Computed values

crystal, case, method, remark, "log10 reaction rate (s⁻¹ per free site, from gas, 1 Torr, 25 °C)", "log10 reaction rate (s⁻¹ per free site, from gas, 1 Torr, 250 °C)", "log10 reaction rate (s⁻¹ per free site, from gas, 1 Torr, 600 °C)"
amorphous SiO2 with 4.1 F per nm², "etch step (*O)2SiF2 + HCl(g) → (*O)SiClF2 + *OH (HCl breaking the Si-O back bond; once the site has reacted with 1 HF), at the Si that starts bonded to F at 1.56, F at 1.57, O at 1.60 and O at 1.60 Å, whose 1.60 Å bond breaks, 1.45 nm² cell", transition-state theory on RPBE//r2SCAN+rVV10, "r2SCAN+rVV10 missed its lab check on barriers; one patch of a glass that a learned potential made; one site of one small amorphous model; the surface is metastable, as it has a lower form", -26.0, -14.0, -7.5